DFT results

formula & space group & case & functional & density of states within about 0.4 eV of the Fermi energy [states/eV per atom] \\
\hline
B2 PdIn & - & hafnium dopant on an indium site, 1 in 16 & BEEF-vdW & 0.413 \\
Ca-Ir-Ga compound CaIrGa$_{3}$ & I4mm & neutral gallium vacancy (5-fold site), 25-atom cell & DFT (PBEsol) & 0.475 \\